DFT results

Compound; Functional; Remark; Ed (hopping, easiest direction) [eV]
Ta/Ru(0001) (single adatom, 3% biaxial tensile strain); DFT (PBEsol); not checked against measurements; 0.497
single W atom adsorbed on the Cu(100) surface at 1/4 ML Cl coverage; RPBE; "not checked against measurements; the search for paths was incomplete; the adatom is metastable, as it's lower once it enters or rearranges the surface; it may sink or react before it hops; a saddle lies slightly off the traced path; functionals disagree on its spin; the added element's arrangement is assumed"; 2.376